{"compound": "BRh2Zn", "space_group": "P21/m", "system": "neutral Rh_{Zn}, 32-atom cell", "method": "DFT (PBEsol)", "N(E) within ~0.4 eV of EF [states/eV per atom]": 0.469}
{"compound": "Au7CuIn2Sb2", "space_group": "C2/m", "system": "neutral Au_{In}, 24-atom cell, from the pure elements", "method": "PET-MAD-S 1.6 (machine-learned potential)", "ΔEf [eV]": 1.07}
{"compound": "MgPb2SSe2", "space_group": "P3m1", "system": "(11-20) surface, 10.2 Å film", "method": "vdW-DF2", "remark": "doubtful: it includes the strain energy of another functional's geometry", "specific surface energy [J m⁻²]": 0.40}
{"compound": "CaF6Mn", "space_group": "R-3", "method": "DFT (r2SCAN)", "max. atomic spin moment ms [Bohr magnetons]": 2.568}
{"compound": "scheelite-type cesium pertechnetate", "system": "(001) surface, 13.9 Å film", "method": "rSCAN", "ionisation energy [eV]": 7.72}
{"compound": "SrAl2TiO6", "space_group": "C2/c", "method": "rigid-ion Morse (force field)", "remark": "without LO-TO splitting", "ω_max(Γ) [1/cm]": 868}
{"compound": "GeSe6Ti", "space_group": "P-1", "system": "Zr_{Ti}, 1 in 4", "method": "HSE06+D3(BJ)", "substitution energy [eV]": -0.66}
{"compound": "Co4Fe3", "space_group": "R3m", "system": "neutral V_{Co} (next to 2 Co and 6 Fe), 28-atom cell, Co-rich", "method": "SOGGA", "remark": "doubtful: it includes the strain energy of another functional's geometry", "ΔEf [eV]": 2.05}
{"compound": "L21 Co2FeSi", "system": "Ni_{Si}, 1 in 8", "method": "PBEsol+DMFT", "largest long-lived d-shell local moment in the paramagnetic state [Bohr magnetons]": 2.529, "maximum instantaneous local moment of a d shell [Bohr magnetons]": 2.738}
{"compound": "Ag5In", "space_group": "R32", "method": "DFT (PBEsol)", "E_form [eV per atom]": -0.05}
{"compound": "AuNbS3", "space_group": "Cmcm", "method": "DFT (r2SCAN)", "lattice parameter a [angstrom]": 3.395, "b-axis lattice constant [angstrom]": 14.36, "c lattice constant [angstrom]": 7.651}
{"compound": "Ba2PtAl", "space_group": "R3m", "system": "(11-20) surface, 4.4 Å film", "method": "DFT (r2SCAN)", "remark": "doubtful", "N(E) within ~0.2 eV of EF [states/eV per atom]": 0.522}